Calculated properties

formula & system & theory & remark & PE vs. resting slab + distant projectile [eV] \\
\hline
bare Ge(100), with buckled dimers (p(2×2)) & one impact of a neutral 25 eV Ar atom, incident along the normal, on a line that passes 1.00 Å from Ge 1.6 Å below the top and 1.57 Å from Ge 3.0 Å below the top, slab at 0 K, at the moment of the greatest force on the projectile & PBEsol on r2SCAN geometries & not checked against measurements; one trajectory, not a mean & 10.38 \\
clean Ru(0001) surface & one impact of a neutral 75 eV Ar atom, snapshot at peak force on a projectile launched straight down at a 0 K slab, toward a spot 0.1 Å from the highest Ru atom, on a line 0.10 Å from a top Ru and 1.48 Å from another Ru 2.0 Å below the top & RPBE on r2SCAN geometries & not checked against measurements; one trajectory, not a mean & 56.18 \\
monoclinic HfO$_2$($\bar{1}$11) after fluorination to a coverage of 18.3 F/nm² & one impact of a neutral 25 eV Kr atom, 0° incidence (along the normal), aimed 0.1 Å from the top Hf atom, passing an F 1.8 Å above the top at 0.54 Å and an Hf at the top at 0.10 Å, slab temperature 0 K, at the time the force on the projectile peaks & HSE06 on r2SCAN geometries & not checked against measurements; one trajectory, not a mean & 6.54 \\
rearranged form of bare β-Si3N4(0001) & one impact of a neutral 5 eV O atom, incident along the normal, aimed at a point 0.1 Å from the highest Si atom, on a line that passes 0.10 Å from Si 0.6 Å below the top and 1.66 Å from N at the top, slab at 0 K, at the moment of the greatest force on the projectile & r2SCAN+rVV10 on r2SCAN geometries & not checked against measurements; one trajectory, not a mean & 3.33 \\
α-quartz SiO$_2$(0001) bearing 9.7 nm⁻² geminal silanols, OH-to-Cl exchanged at 9.7 nm⁻² & one impact of a neutral 50 eV Ar atom, θ$_i$ = 0°, b = 1.93 Å from Cl at +0.7 Å and 0.54 Å from O at −1.4 Å relative to the top, T$_{slab}$ = 0 K, at max force on the projectile & r2SCAN+rVV10 on r2SCAN geometries & not checked against measurements; one trajectory, not a mean & 19.98 \\
bare Si0.5Ge0.5(100), with buckled dimers (p(2×2)) & one impact of a neutral 35 eV Ar atom, incident along the normal, on a line that passes 0.80 Å from Ge at the top and 1.81 Å from Ge 1.5 Å below the top, slab at 0 K, at the moment of the greatest force on the projectile & r2SCAN+rVV10 on r2SCAN geometries & not checked against measurements; one trajectory, not a mean & 15.48 \\
reconstructed F-terminated a-Al$_2$O$_3$ surface & one impact of a neutral 35 eV Ar atom, 0° incidence (along the normal), aimed 0.1 Å from the top Al atom, passing an F 1.3 Å above the top at 0.84 Å and an Al at the top at 0.10 Å, slab temperature 0 K, at the time the force on the projectile peaks & r2SCAN & not checked against measurements; one trajectory, not a mean; a learned potential made the glass & 8.89 \\
Si(100)-(2×1) with Br-saturated dimers (1 Br on each dimer Si) & one impact of a neutral 25 eV Ne atom, 0° incidence (along the normal), aimed 0.1 Å from the top Si atom, passing an Br 2.1 Å above the top at 0.77 Å and an Si at the top at 0.10 Å, slab temperature 0 K, at the time the force on the projectile peaks & RPBE on r2SCAN geometries & not checked against measurements; one trajectory, not a mean & 15.10 \\
GaN(0001) with three Cl for every four top Ga atoms & one impact of a neutral 50 eV Ar atom, 0° incidence, targeted 0.1 Å from the highest atom, which is Cl, passing 0.13 Å from Cl 2.1 Å over the top and 0.40 Å from Ga level with the top, 0 K slab, when the force on the projectile peaks & r2SCAN+rVV10 on r2SCAN geometries & not checked against measurements; one trajectory, not a mean & 26.06 \\
two-dimensional MoS$_2$ monolayer & one impact of a neutral 50 eV Ar atom, target at 0 K, bombarded at 75° to the normal, line of incidence 1.74 and 1.81 Å from two S atoms in the top surface plane, when the incident particle experiences the largest force & r2SCAN+rVV10 on r2SCAN geometries & not checked against measurements; one trajectory, not a mean & 3.94 \\
clean Al(100) surface & one impact of a neutral 25 eV Ar atom, normal incidence, impact parameters 1.06 Å and 1.96 Å to two topmost Al atoms, T = 0 K, at maximum force on the projectile & PBEsol on r2SCAN geometries & not checked against measurements; one trajectory, not a mean & 8.48 \\
bare MgO(100) & one impact of a neutral 50 eV Ar atom, incident along the normal, on a line that passes 1.09 Å from O at the top and 1.11 Å from Mg at the top, slab at 0 K, at the moment of the greatest force on the projectile & PBEsol on r2SCAN geometries & not checked against measurements; one trajectory, not a mean & 18.46 \\
clean W(110) surface & one impact of a neutral 25 eV Kr atom, snapshot at peak force on a projectile launched straight down at a 0 K slab, toward a spot 0.1 Å from the highest W atom, on a line 0.10 Å from a top W and 1.48 Å from another W 2.1 Å below the top & r2SCAN & not checked against measurements; one trajectory, not a mean & 18.61 \\
free sheet of graphene & one impact of a neutral 50 eV Ar atom, normal incidence, impact parameters 1.10 Å and 1.11 Å to two topmost C atoms, T = 0 K, at maximum force on the projectile & r2SCAN+rVV10 on r2SCAN geometries & not checked against measurements; one trajectory, not a mean & 20.74 \\
bare Mo(110) & one impact of a neutral 50 eV Ar atom, incident along the normal, aimed at a point 0.1 Å from the middle of the widest gap between the top atoms, on a line that passes 1.56 Å from Mo at the top and 1.72 Å from Mo at the top, slab at 0 K, at the moment of the greatest force on the projectile & r2SCAN & not checked against measurements; one trajectory, not a mean & 28.39 \\